DFT results

full-Heusler TaRu<sub>2</sub>Al, under 15 GPa
functional: GGA-PBE
remark: without LO-TO splitting
ω<sub>max</sub>(Γ): 326 cm⁻¹

ordered In0.25Ga0.25Al0.5P in No. 6
functional: LDA
computed E<sub>g</sub>^dir: 1.377 eV

rhombohedral MgHgS<sub>2</sub> in R3m
functional: PBE+D3
lowest optical-branch frequency at the BZ center (negative for an imaginary mode): 49.49 cm⁻¹

IrCu in P-6m2
functional: GGA-PBEsol
remark: without LO-TO splitting
ω<sub>max</sub>(Γ): 248 cm⁻¹

SnGe7 in Cm, -2% biaxial strain in the (001) plane
functional: GFN1-xTB (tight binding)
atomic volume: 24.7 Å³/atom

hexagonal Ta<sub>2</sub>NbP<sub>3</sub> in P-62m
functional: GGA-PBEsol
formation energy: -0.43 eV per atom

hexagonal MoSeTe in P-6m2, (0001) biaxial strain, ε = -1%
functional: rev-vdW-DF2
cell parameter a: 3.383 angstrom
c: 27.20 angstrom
D<sub>calc</sub>: 7.453 g/cm3
mean nearest-neighbour distance: 2.618 angstrom
min. Te–1NN distance: 2.707 angstrom
distance from tellurium to the furthest atom in its first coordination sphere: 2.715 angstrom

rhombohedral Ce<sub>2</sub>Li<sub>3</sub>Ag in R-3m
functional: MACE-MPA-0 (machine-learned potential)
lowest optical-branch frequency at the BZ center (negative for an imaginary mode): -35.75 cm⁻¹